| compound | space group | system | method | remark | result |
|---|---|---|---|---|---|
| Mg2S5Se2Zn5 | R3m | - | SG4 | - | hole mass (harmonic mean over directions) 0.408 m_e |
| Al3O14SbSi2Sr3 | P321 | - | mBJ | doubtful | hole mass (harmonic mean over directions) 6.628 m_e |
| Li2O | Pnma | +1.5% biaxial strain in the (100) plane | r²SCAN | - | hole mass (harmonic mean over directions) 1.573 m_e |
| Mg6Se8Ti | Fm-3m | - | r2SCAN+rVV10 | - | hole mass (harmonic mean over directions) 0.478 m_e |
| MoSeTe3W | P-6m2 | - | revTPSS | doubtful | hole mass (harmonic mean over directions) 0.716 m_e |
| MgZn3SeTe3 | P3m1 | - | AK13 | - | hole mass (harmonic mean over directions) 0.419 m_e |
| Ca4ClHN2 | R-3m | - | MGGAC | doubtful | hole mass (harmonic mean over directions) 3.700 m_e |
| Al2Cd2Te5 | P-3m1 | - | MN15-L | - | hole mass (harmonic mean over directions) 0.490 m_e |
| PbZrO3 (lead zirconate) | P4mm | using the PbSnO3 cell parameters | GGA-PBEsol | - | hole mass (harmonic mean over directions) 0.525 m_e |
| Ba2Lu2O5 | C2/m | - | r²SCAN | doubtful | hole mass (harmonic mean over directions) 1.579 m_e |
| C6FeGe2P6 | P-31m | - | r2SCAN+rVV10 | - | hole mass (harmonic mean over directions) 0.817 m_e; shear modulus (Hill average) 14.64 GPa; Young's modulus (Hill average) 38.08 GPa; Poisson's ratio (Hill average) 0.300; longitudinal speed of sound in a polycrystal 4.378 km/s |
| C31H19N3 | Cc | at 3 GPa | r2SCAN+D3(BJ) | - | hole mass (harmonic mean over directions) 2.394 m_e |